Computed values

* O1 Tl2, 2D form: r²SCAN VBM depth below vacuum 5.01 eV
* Ba2ZrRuO6 (space group P4/mmm), Ca substituting for Ba, 1 in 8: r²SCAN near-Fermi-level density of states (DOS, window half-width ≈ 0.4 eV) 0.206 states/eV per atom, spin polarisation near the Fermi level -78.34 %, total spin magnetic moment of the cell 8.406 Bohr magnetons, highest spin moment of any atom 1.169 Bohr magnetons